Computed values

Formula & Symmetry & Functional & Remark & Result & experiment \\
\hline
Ce5Al & P6/mmm & DFT (r2SCAN) & - & states at the Fermi level 1.82 per eV per atom & - \\
Sr2Pt3Al4Ge & P-4m2 & DFT (r2SCAN) & - & mean Bader basin volume (Sr) 17.9 Å³; mean Bader basin volume (Pt) 34.8 Å³; mean Bader basin volume (Al) 8.5 Å³; mean Bader basin volume (Ge) 25.8 Å³ & - \\
MgPt7Sb2 & I4/mmm & DFT (r2SCAN) & - & formation energy -0.46 eV/atom & - \\
TmNiGe3 & Cmmm & DFT (r2SCAN) & - & permittivity at 633 nm (ε1) 1.7; permittivity at 633 nm (ε2) 22 & - \\
VCo6Al5 & Cmmm & DFT (r2SCAN) & - & shear modulus 124 GPa; Young's modulus 304 GPa; Poisson ratio 0.22; density 6.48 g/cm³; hydrostatic bulk modulus 183 GPa; universal anisotropy index 0.28 & - \\
Rb2HfTeO6 & Fm-3m & DFT (r2SCAN) & - & volume 13.3 Å³/atom & - \\
EuAuSb & P63/mmc & r²SCAN+rVV10 & - & mean Bader basin volume (Eu) 20.7 Å³; mean Bader basin volume (Au) 27.6 Å³; mean Bader basin volume (Sb) 30.4 Å³ & - \\
LaAgCdAs2 & P3m1 & DFT (r2SCAN) & - & band centre from the valence band top (filled shells, Cd 4d) -9.07 eV; electrons per atom (filled shells, As 4s) 1.6; band centre from the valence band top (filled shells, As 4s) -10.81 eV; electrons per atom (filled shells, As 4p) 4.2; band centre from the valence band top (filled shells, As 4p) -2.55 eV & - \\
AgAlSe2 & P3m1 & DFT (r2SCAN) & - & shear modulus 24.9 GPa; Young's modulus 66.7 GPa; Poisson ratio 0.34; density 5.68 g/cm³; hydrostatic bulk modulus 69.0 GPa; universal anisotropy index 1.4 & AgAlSe2 (chalcopyrite, I-42d): density = 5.07 g/cm³ (X-ray) \\
Ta3B2S & P63/mmc & DFT (r2SCAN) & - & unscreened plasma energy of free electrons 4.35 eV; least unscreened plasma energy over polarisations 3.75 eV; lowest plasmon 22.62 eV; sunlight absorbed by an opaque piece 45 %; daylight through a 10 nm film 26 %; width of hyperbolic range 0.00 eV & - \\
La2Ir3Sb4 & Pnma & DFT (r2SCAN) & - & states at the Fermi level per eV per atom of its element (La 5d) 0.60; states at the Fermi level per eV per atom of its element (La 4f) 0.13; states at the Fermi level per eV per atom of its element (Ir 5d) 0.57; states at the Fermi level per eV per atom of its element (Sb 5s) 0.040; states at the Fermi level per eV per atom of its element (Sb 5p) 0.38 & - \\
Cs2Cu3VF12 & Cm & r²SCAN+U & - & mean Bader charge (Cs) 0.95 e; mean Bader charge (Cu) 1.45 e; mean Bader charge (V) 2.44 e; mean Bader charge (F) -0.72 e & - \\
In4SeS5 & Pmmn & r²SCAN+rVV10 & - & mean Bader basin volume (In) 17.2 Å³; mean Bader basin volume (Se) 31.4 Å³; mean Bader basin volume (S) 28.6 Å³ & - \\
Ti2TaSb & Ama2 & DFT (r2SCAN) & - & mean Bader charge (Ti) 0.89 e; mean Bader charge (Ta) -0.28 e; mean Bader charge (Sb) -1.50 e & - \\
alpha-barium fluorozirconate & - & r²SCAN shifted to the HSE06 gap & - & refractive index at long wavelengths 1.57; electronic permittivity 2.46; refractive index at 589 nm 1.58; birefringence at long wavelengths 0.022; birefringence at 589 nm 0.023; Abbe number 86 & - \\
Sr2RhPt3As4 & P-4m2 & DFT (r2SCAN) & - & states at the Fermi level 0.59 per eV per atom & - \\
SrVO3 & P-1 & hybrid DFT (HSE06) & - & sizes of the largest moments within atomic spheres (V) 0.69 μB & - \\
La6Ag3Al & P21/m & DFT (r2SCAN) & - & states at the Fermi level 0.93 per eV per atom & - \\
Mg3Pd7As4 & C2/m & DFT (r2SCAN) & - & plasma frequency 3.34 eV; rms Fermi velocity 4.51 ×10⁵ m/s; resistivity times mean free path 22.0 ×10⁻¹⁶ Ω m²; lowest plasma frequency 2.18 eV; highest plasma frequency 4.08 eV; resistivity times mean free path along best axis 15.3 ×10⁻¹⁶ Ω m² & - \\
Ti4SiP & P4/mcc & DFT (r2SCAN) & - & mean Bader charge (Ti) 0.83 e; mean Bader charge (Si) -1.67 e; mean Bader charge (P) -1.66 e & - \\
C12H12F4O8Zn & P-1 & r²SCAN+rVV10 & - & elastic constant (C44) 12.6 GPa; elastic constant (C55) 14.4 GPa; elastic constant (C66) 12.1 GPa; elastic constant (C14) 5.9 GPa; elastic constant (C15) -8.4 GPa; elastic constant (C16) -2.0 GPa & - \\
CsRbCuBr4 & P21/m & r²SCAN+rVV10 & - & electron mass (along b) 1.6 m_e; electron mass (at 3° from [101]) 4.3 m_e; electron mass (at 22° from a) 7.9 m_e & - \\
Cs5As2Cl2 & Cmce & hybrid DFT (HSE06) & - & calculated least direct gap 0.80 eV & - \\
Cr3Mn3Ni16Si7 & R3m & DFT (r2SCAN) & - & mean Bader charge (Cr) 0.83 e; mean Bader charge (Mn) 0.81 e; mean Bader charge (Ni) -0.48 e; mean Bader charge (Si) 0.40 e & - \\
Y2MnC2 & C2/m & DFT (r2SCAN) & - & volume 16.4 Å³/atom & - \\
BaSrIn2 & Fm-3m & DFT (r2SCAN) & - & electrons per atom (filled shells, Ba 5p) 5.9; band centre from the Fermi level (filled shells, Ba 5p) -13.87 eV; electrons per atom (filled shells, In 5s) 1.7; band centre from the Fermi level (filled shells, In 5s) -5.08 eV; electrons per atom (filled shells, In 5p) 2.6; band centre from the Fermi level (filled shells, In 5p) -1.11 eV & - \\
KFePt3O8 & Cm & DFT (r2SCAN) & - & electrons per atom (filled shells, O 2p) 4.9; band centre from the valence band top (filled shells, O 2p) -4.26 eV & - \\
Dy4Te3S4 & C2/m & r²SCAN+rVV10 shifted to the HSE06 gap & 4f levels left out & calculated onset above band gap 0.03 eV; onset of direct absorption at 10 per μm 2.26 eV; direct absorption at 589 nm 1.6 per μm; efficiency of an ideal solar cell 0.5 μm thick by direct absorption 20.2 % & - \\
Cr2MnRu & P4mm & DFT (r2SCAN) & may be wrong, to judge by measurements & mean spins with what they induce (Mn) 3.88 μB & - \\
Co5CuAl6 & Cmmm & DFT (r2SCAN) & - & mean Bader basin volume (Co) 18.2 Å³; mean Bader basin volume (Cu) 16.7 Å³; mean Bader basin volume (Al) 5.5 Å³ & - \\
SrAl2As2O7 & R32 & r²SCAN shifted to the HSE06 gap & - & onset of direct absorption at 1 per μm 5.71 eV; calculated onset above band gap 0.09 eV; onset of direct absorption at 10 per μm 5.71 eV; direct absorption at 589 nm 0.00 per μm; efficiency of an ideal solar cell 0.5 μm thick by direct absorption 0.0 % & - \\
CoPd3Al6 & P3m1 & DFT (r2SCAN) & - & mean Bader charge (Co) -2.64 e; mean Bader charge (Pd) -2.61 e; mean Bader charge (Al) 1.74 e & - \\